Calculated properties

PBEsol run on Ta2AgAl3 (space group P63/mmc) finished: bulk modulus B = 166 GPa